DFT results

Task: estimate the r2SCAN+rVV10 result for a surface O atom (bonded to 3 Zr, and to Si of the adsorbate; 0.8 Å below the adsorbate-free surface's top heavy atom) beside intact adsorbed SiH3(NiPr2) on hydroxylated monoclinic ZrO2(-111) surface (4.5 bridging OH/nm²) (coverage 0.75 per nm²) (remark: a bond of the surface opens).
Answer: shortest O-Zr bond distance 2.21 Å, largest bonded O–Zr distance 2.37 Å and surface–adsorbate O–Si bond length 1.81 Å